Calculated properties

According to r2SCAN+rVV10, Sc substituting for Zr (14-fold site) in Zr3Pt5 [P4/mmm] (1 in 12) (remark: doubtful) has a substitution energy of -0.10 eV. According to HSEsol, Sn₄Te₅ [P3̄m1] has a density of states within about 0.4 eV of the Fermi level of 0.408 states/eV per atom. According to DSH, the I_Se defect in CdHgC₄N₄Se₄ [P1] (substituted fraction x = 1/8) has a calculated widest gap near the Fermi level of 1.732 eV, a calculated gap between filled and empty levels of 1.672 eV, a net spin moment of the cell of 1 μB and a largest spin moment on one atom of 0.324 μB. According to vdW-DF-cx, the In_Ge defect in BaMgAgGe₂ [I4̄m2] (substituted fraction x = 1/18) (remark: doubtful: it includes the strain energy of another functional's geometry) has a substitution energy of 0.48 eV. At the r2SCANh level, CdZn2STeSe [Cm] shows a calculated band gap of 1.86 eV. At the hybrid DFT (HSE06) level, a (001) slab of UPb₂TeO₈ [P2₁/c] (11.9 Å thick film) shows a calculated smallest direct gap of 3.638 eV. According to DFT (r2SCAN), HfTiGe [I4/mmm] has a lattice constant a of 3.781 Å, a lattice constant c of 14.79 Å, a density of 9.391 g/cm³, a mean distance to the nearest neighbour of 2.717 Å and a shortest distance between two atoms of 2.674 Å. At the DFT (r2SCAN) level, a neutral S vacancy (site 2 of 4) in Nb6InS8 [P3] (30-atom cell) shows a density of states within about 0.4 eV of the Fermi level of 0.337 states/eV per atom. According to hybrid DFT (HSE06), Ag substituting for Mg in BaSrMgIn [F-43m] (1 in 8) (remark: doubtful) has a substitution energy of -0.12 eV. According to DFT (r2SCAN), a (112̄0) slab of In₃GaAsSb₃ [R3m] (6.7 Å thick film) has a mean distance to the nearest neighbour of 2.691 Å, a distance between the film's outermost nuclei of 5.208 Å and a shortest distance between two atoms of 2.613 Å. According to DFT (r2SCAN), the neutral Fᵢ defect in Sc₄C₂F [R3̄m] (28-atom simulation cell) has a largest shift of a host atom of 1.155 Å. At the vdW-DF3-opt2 level, a 2D form of Co₂AsTe₂ [P6₃/mmc] (1-layer slab) shows a calculated band gap of 0.00 eV. According to hybrid DFT (HSE06), a slab cut parallel to the (100) plane of Ta₃W₂Mo (~8 Å thick, indexed on the ordered crystal's axes, outermost W replaced by Nb) has a work function of 3.63 eV. At the r2SCAN+rVV10 level, the Mn_Ta defect in TaP [I4₁md] (substituted fraction x = 1/18) (remark: doubtful: the moment doesn't fit the electron count, so bands are partly filled on this k-mesh) shows a net spin moment of the cell of 2.772 μB and a largest spin moment on one atom of 3.345 μB. According to DFT (r2SCAN), a (001) slab of alpha-AgVO₃ (7.9 Å thick film) has an electron affinity of 4.84 eV. At the PBEsol+D3(BJ) level, MgB₂F₈ [C2/m] (remark: doubtful: it includes the strain energy of another functional's geometry) shows an energy of formation of -3.06 eV/atom. According to optB88-vdW, Zn substituting for Co (4-fold site) in Ti4Co7Ge6 [Im-3m] (1 in 14) has a density of states within about 0.4 eV of the Fermi level of 0.774 states/eV per atom. According to AM05, Rb₂ScAlF₄Cl₄ [I4/mmm] (remark: doubtful: it includes the strain energy of another functional's geometry) has an energy of mixing from RbScF2Cl2 and RbAlF2Cl2 in the P4/mmm structure of -11.75 meV/atom. According to DFT (PBEsol), the P_Se defect (site 2 of 2) in ScInSe₂ [R3m] (substituted fraction x = 1/14) has a substitution energy of 1.39 eV. According to DFT (r2SCAN), the neutral V_H defect in SrH₄O₂I₂ [C2/m] (27-atom simulation cell) has a net spin moment of the cell of 1 μB and a largest spin moment on one atom of 0.293 μB. According to hybrid DFT (HSE06), the C_O defect (site 2 of 4) in α-Cu₃V₂O₈ (substituted fraction x = 1/16) has a calculated gap between filled and empty levels of 1.659 eV, a net spin moment of the cell of 4 μB and a largest spin moment on one atom of 0.770 μB. According to PET-OMAD-S (machine-learned potential), the neutral V_Ti defect in ZrTiCu₂Si₄ [P4mm] (32-atom cell, μi = μi(pure element)) has a defect formation energy of 3.38 eV. According to MS-B86bl, a (112̄0) slab of Mo₂CSi [P6̄m2] (5.9 Å thick film) (remark: doubtful: it includes the strain energy of another functional's geometry) has a surface energy of 2.43 J/m2. At the DFT (r2SCAN) level, the (001) surface of HfNi2Te3 [C2/m] (14.2 Å film) shows a mean distance to the nearest neighbour of 2.513 Å, a distance between the film's outermost nuclei of 12.49 Å and a shortest distance between two atoms of 2.437 Å.